According to DFT (r2SCAN), an AlGaGeZr(112) slab (space group I-4m2, tetragonal) has a work function Φ of 4.34 eV.

At the the study of adsorption in BEEF-vdW (on RPBE's structures) level, a BePd3Pt3Te2(10-10) slab (space group P-62m, hexagonal) (slab: large) shows a BEEF-vdW ensemble uncertainty in the O adsorption energy of 0.25 eV, a BEEF-vdW ensemble standard deviation of the OH adsorption energy of 0.18 eV and a BEEF-vdW error estimate for the adsorption energy of O relative to that of OH of 0.13 eV.

According to DFT (r2SCAN), Ca2GeS4Sr (space group Pm, monoclinic) has a r2SCAN high-frequency relative permittivity of 5.76.

According to r2SCAN+U, BaBiF6Rb (space group Cm, monoclinic) has a rigidity modulus of 19 GPa and a modulus of elasticity of 50 GPa.

At the r2SCAN+rVV10 level, PdAuSe4 (space group P2/m) shows a density of 7.85 g cm⁻³, a formation energy with respect to competing phases of -8 meV/atom, a crystal binding energy relative to isolated atoms of 3.35 eV per atom and a D(E_F) of 0.40 per eV per atom.

According to r2SCAN+rVV10, AsBF4Hg3Te (space group P3m1, trigonal) has a heat of formation of -1.63 eV per atom.

At the DFT (r2SCAN) level, Ta4CrSi3 (space group I4/mcm) shows a calculated E_g of 0.00 eV.

According to DFT (r2SCAN), a Co2Ir3(21-1) slab (space group C2/m, monoclinic) has a F adsorption energy (r2SCAN) of -0.31 eV.

At the DFT (r2SCAN) level, Co2MoZn (space group Fm-3m, cubic) shows a bulk modulus of 219 GPa.

According to DFT (r2SCAN), Mn2O9Te3 (space group P2_12_12_1, orthorhombic) has a net spin moment of 0.57 Bohr magnetons per atom.

According to DFT (r2SCAN), CsPd2As2 (space group Cmcm) has a heat of formation of -0.57 eV per atom.

At the r2SCAN+U level, cobalt sesquioxide (space group Pbcn, orthorhombic) shows a heat of formation of -1.13 eV per atom.

At the HSE06+D3 level, Ca3GeSn2Te6 (space group P-3m1, trigonal) shows a calculated E_g of 1.31 eV.

At the r2SCAN+rVV10 level, N10Sc5Zr4 (space group C2/m, monoclinic) shows a bulk modulus of 220 GPa.

According to vdW-DF3-opt2, Ga2InSe3 (space group P-31m, trigonal) has a density of 5.12 g cm⁻³ and a formation energy with respect to competing phases of 17 meV/atom.

At the hybrid DFT (HSE06) level, CsKSi2 (space group P23) shows a calculated E_g^dir of 1.75 eV.